Simulation summary

| Crystal | System | Functional | Remark | Electric quadrupole coupling constant C_Q of the O-17 nucleus [MHz] |
|---|---|---|---|---|
| amorphous-phase InGaZnO4 | O atom (bonded to 1 In, 1 Ga and 1 Zn; to 2 In, 1 Ga and 1 Zn without the defect; 2.47 Å from the defect) at interstitial H (charge -1; as H on metal; nearest metals In at 1.9 Å, In at 2.2 Å, Ga at 2.6 Å, Ga at 2.6 Å and Zn at 2.8 Å) | HSE06 on r2SCAN geometries | such values missed their lab check; a learned potential made the glass; usually not the lowest form at this charge | 4.26 |